compound & symmetry & theory & remark & formation enthalpy [eV atom⁻¹] \\
\hline
CdZn₄S₂Te₃ & R3m, #160 & r2SCAN+D3(BJ) & - & -0.7 \\
La₂IrRh & Fm-3m, #225 & r2SCAN+D3(BJ)-ATM & - & -0.7 \\
Ba₄Pb₂BiAsSb₂ & Pm, #6 & GGA-PBEsol & - & -0.7 \\
LaGeNO₂ & Imma, #74 & BEEF-vdW & - & -1.8 \\
SrLu2S4 & Fd-3m & PBEsol+D3(BJ) & doubtful: it includes the strain energy of another functional's geometry & -2.1 \\
PbGe₂Si₇ & R3m, #160 & AM05 & doubtful: it includes the strain energy of another functional's geometry & 0.2 \\
W2CoIrNi2Si6 & Fmm2 & rVV10 & doubtful: it includes the strain energy of another functional's geometry & -0.1 \\
CsKAgSb & P2₁/m, #11 & WC & doubtful: it includes the strain energy of another functional's geometry & -0.4 \\
Ca₂O₅I & C2, #5 & r²SCAN & - & -1.8 \\
TaSi₃C₄ & R3m, #160 & r²SCAN & - & -0.2 \\
YLuBiO2 & I4mm & GGA-PBEsol & - & -2.7 \\
Ti₄In₃ & P6/mmm, #191 & GGA-PBEsol & - & -0.1 \\
LuSc₄ & I4/mmm, #139 & r²SCAN & - & 0.1 \\
KInCl₃ & R3, #146 & r2SCAN+D3(BJ)-ATM & - & -1.7 \\
InGaS₂ & Pmn2₁, #31 & PBEsol+D3(BJ) & doubtful: it includes the strain energy of another functional's geometry & -0.7 \\
LuNbS₄ & C2/c, #15 & SevenNet-0 (machine-learned potential) & - & -1.2 \\
Ba2Ag5BiSe5S & Cm & GGA-PBEsol & - & -0.7 \\
ZrSnS2Se2 & Cm & HSE06+D3(BJ) & - & -1.0 \\
Ga2AlP2As & Cm & LDA & - & -0.5 \\
YCu₄Si₂ & I4/mmm, #139 & r2SCAN+SOC & - & -0.2 \\
Be₃Cd₃Se₂Te₄ & P3m1, #156 & GGA-PBEsol & - & -0.3 \\
LiLu₂RuO₆ & P2₁/c, #14 & SevenNet-l3i5 (machine-learned potential) & - & -2.5 \\
PtAg₅ & P-6m2, #187 & TM & - & 0.0 \\
In5AlP3As3 & P3m1 & SCAN & doubtful: it includes the strain energy of another functional's geometry & -0.4 \\